Calculated properties

[r2SCAN] MnCrCaP2 [I-4m2], biaxially strained by -1.5% in the (100) plane: density of states within about 0.2 eV of the Fermi level = 0.516 states/eV per atom, spin polarisation near the Fermi level = -28.70 %, largest spin moment on one atom = 2.592 μB
[HISS] GaZn2Ti3 [P4/mmm], biaxially strained by -1.5% in the (001) plane: density of states within about 0.2 eV of the Fermi level = 0.618 states/eV per atom, energy relative to the unstrained cell = 4.687 meV/atom, mean in-plane stress, positive in tension = -3.071 GPa
[LDA] Au2Hf [P6/mmm]: density of states within about 0.2 eV of the Fermi level = 0.475 states/eV per atom, mean Fermi velocity = 6.200 10⁵ m/s
[PBEsol] ZnCa2SrBa [P4/mmm]: density of states within about 0.2 eV of the Fermi level = 1.273 states/eV per atom, shear modulus (Hill average) = 9.10 GPa, Young's modulus (Hill average) = 23.35 GPa, elastic constant C11 = 34.75 GPa, elastic constant C12 = 9.00 GPa, elastic constant C13 = 10.55 GPa
[r2SCAN] AgTiZr [I4mm], under uniaxial strain of +2% in the [100] direction, other dimensions fixed: density of states within about 0.2 eV of the Fermi level = 0.576 states/eV per atom, mean Fermi velocity = 3.551 10⁵ m/s, energy relative to the unstrained cell = 3.884 meV/atom, uniaxial stress, positive in tension = 3.250 GPa
[PBEsol] AgSrSi3 [I4mm], biaxially strained by -1.2% in the (110) plane: density of states within about 0.2 eV of the Fermi level = 0.247 states/eV per atom, energy relative to the unstrained cell = 2.204 meV/atom, mean in-plane stress, positive in tension = -1.543 GPa
[HSE06] W2ScSi2 [P4/mbm]: density of states within about 0.2 eV of the Fermi level = 0.452 states/eV per atom
[LDA] L12 Ni3Mn, +2% [110] uniaxial strain: density of states within about 0.2 eV of the Fermi level = 1.052 states/eV per atom, mean Fermi velocity = 2.567 10⁵ m/s, spin polarisation near the Fermi level = -1.96 %, largest spin moment on one atom = 3.417 μB; vs experiment: unstrained Ni3Mn (Pm-3m): ordered moment = 3.2 μB (for Mn, ordered alloy)
[r2SCAN] Tl2SrBa2AsP3 [Cm]: density of states within about 0.2 eV of the Fermi level = 0.061 states/eV per atom
[r2SCAN] Nb (niobium) [Fddd], 9 GPa: density of states within about 0.2 eV of the Fermi level = 1.015 states/eV per atom, mean Fermi velocity = 6.052 10⁵ m/s
[LDA (VWN)] CoSi (cobalt monosilicide) [Pnma], biaxially strained by +1.2% in the (001) plane: density of states within about 0.2 eV of the Fermi level = 0.642 states/eV per atom
[HSE12] Cu [Fm-3m], +1.5% biaxial strain in the (110) plane, other dimensions held: density of states within about 0.2 eV of the Fermi level = 0.212 states/eV per atom, mean Fermi velocity = 15.50 10⁵ m/s
[HISS] H-phase AlTi2N: density of states within about 0.2 eV of the Fermi level = 0.337 states/eV per atom
[HSE06] LuNi2B2C (lutetium nickel borocarbide) [I4/mmm], +1% [001] uniaxial strain: density of states within about 0.2 eV of the Fermi level = 0.409 states/eV per atom, energy relative to the unstrained cell = 0.492 meV/atom, uniaxial stress, positive in tension = 1.984 GPa
[vdW-DF] MgV3N [Pm-3m]: density of states within about 0.2 eV of the Fermi level = 1.589 states/eV per atom
[OFR2] AgPtZr [I4mm], in the TiPtAg lattice: density of states within about 0.2 eV of the Fermi level = 0.382 states/eV per atom, mean Fermi velocity = 5.430 10⁵ m/s
[HSE06] V2ZrB6 [P6/mmm]: density of states within about 0.2 eV of the Fermi level = 0.294 states/eV per atom
[HSEsol] YLaAg4 [F-43m]: density of states within about 0.2 eV of the Fermi level = 0.781 states/eV per atom
[r2SCAN] NbCr2C2N [Amm2]: density of states within about 0.2 eV of the Fermi level = 0.277 states/eV per atom, shear modulus (Hill average) = 219.7 GPa, Young's modulus (Hill average) = 540.3 GPa, Poisson's ratio (Hill average) = 0.230, longitudinal speed of sound in a polycrystal = 9.401 km/s, transverse speed of sound in a polycrystal = 5.569 km/s
[WC] CsCl-type ZnZr: density of states within about 0.2 eV of the Fermi level = 0.281 states/eV per atom, resistivity times mean free path, ρλ (mean over directions) = 46.85 10⁻¹⁶ Ω m²
[r2SCAN] Ba2Ge3Si [P-6m2]: density of states within about 0.2 eV of the Fermi level = 0.493 states/eV per atom, Drude plasma energy (mean over directions) = 4.166 eV, Drude plasma energy (in the basal plane) = 4.703 eV, Drude plasma energy (along c) = 2.799 eV, resistivity times mean free path, ρλ (mean over directions) = 18.60 10⁻¹⁶ Ω m², resistivity times mean free path, ρλ (in the basal plane) = 15.06 10⁻¹⁶ Ω m²
[LDA] Ni2Pt7 [P-31m], 2.5 GPa: density of states within about 0.2 eV of the Fermi level = 1.693 states/eV per atom, spin polarisation near the Fermi level = -38.49 %, largest spin moment on one atom = 0.825 μB
[HISS] MoTiP2 [P-3m1]: density of states within about 0.2 eV of the Fermi level = 0.280 states/eV per atom, mean Fermi velocity = 4.466 10⁵ m/s
[SCAN+rVV10] Ti5Zr [P-62m], on the lattice of Ti5Ta: density of states within about 0.2 eV of the Fermi level = 0.996 states/eV per atom